First-principles data

Crystal  Space group  Method  Result
V2MnRu5  I4/mmm  r²SCAN+SOC  Mn orbital moment for magnetization along the c axis 0.025 μB; orbital magnetic moment of manganese with spins along the a axis 0.030 μB
Sc6CoIr5  Cmmm  r²SCAN+SOC  orbital magnetic moment of cobalt with spins along the a axis 0.039 μB; orbital moment μL of Co for b-axis magnetisation 0.040 μB
Fe2 Mn1 Ti1  P4/mmm  r²SCAN+SOC  Mn orbital moment for magnetization along the c axis 0.007 μB; Fe orbital moment for magnetization along the c axis 0.054 μB; orbital magnetic moment of titanium with spins along the a axis -0.017 μB; orbital magnetic moment of manganese with spins along the a axis 0.006 μB; orbital magnetic moment of iron with spins along the a axis 0.048 μB
Gd1 In1 O4 Rb2  P-3m1  r²SCAN+SOC  orbital magnetic moment of gadolinium with spins along the a axis 0.016 μB; orbital contribution to the Gd magnetic moment with spins oriented along [0.08 0.15 1] 0.018 μB
BiFeSc2O6  R3  r²SCAN+SOC  orbital contribution to the Fe magnetic moment with spins oriented along [0.25 1 −0.18] 0.017 μB; orbital contribution to the Fe magnetic moment with spins oriented along [1 −0.28 −0.40] 0.017 μB
Br2 Mg1 Mn1 S4 Sb2  C2/m  r²SCAN+SOC  orbital contribution to the Mn magnetic moment with spins oriented along [−0.15 0 1] 0.005 μB; orbital moment μL of Mn for b-axis magnetisation 0.005 μB
Fe2 O18 Se6 Zn3  P21/c  r²SCAN+SOC  orbital contribution to the Fe magnetic moment with spins oriented along [−0.32 0 1] 0.016 μB; orbital contribution to the Fe magnetic moment with spins oriented along [1 0 0.97] 0.016 μB
Ca2TaVO6  P-1  r²SCAN+SOC  orbital contribution to the V magnetic moment with spins oriented along [1 −0.85 −0.13] -0.053 μB; orbital contribution to the V magnetic moment with spins oriented along [0.71 1 −0.19] -0.049 μB
Ir3 Ni1 Rh2  C2/c  r²SCAN+SOC  orbital moment μL of Ni for b-axis magnetisation 0.047 μB; orbital moment μL of Rh for b-axis magnetisation 0.020 μB; orbital contribution to the Ni magnetic moment with spins oriented along [−0.21 0 1] 0.026 μB; orbital contribution to the Rh magnetic moment with spins oriented along [−0.21 0 1] 0.024 μB
Fe4 Pt1  I4/m  r²SCAN+SOC  Fe orbital moment for magnetization along the c axis 0.064 μB; Pt orbital moment for magnetization along the c axis 0.123 μB; orbital magnetic moment of iron with spins along the a axis 0.058 μB; orbital magnetic moment of platinum with spins along the a axis 0.119 μB
In2 Ni9 Y1  R-3m  r²SCAN+SOC  Y orbital moment for magnetization along the c axis -0.004 μB
CrFeNi6  P4/mmm  r²SCAN+SOC  Cr orbital moment for magnetization along the c axis -0.001 μB; Fe orbital moment for magnetization along the c axis 0.048 μB; orbital magnetic moment of chromium with spins along the a axis -0.005 μB; orbital magnetic moment of iron with spins along the a axis 0.048 μB